Computed values

With SevenNet-l3i5 (machine-learned potential), we obtain for Sc8LiMg3 (Cm, No. 8) a B0 of 49 GPa.
With hybrid DFT (HSE06), we obtain for ZnPdP (F-43m, No. 216) a B0 of 116 GPa.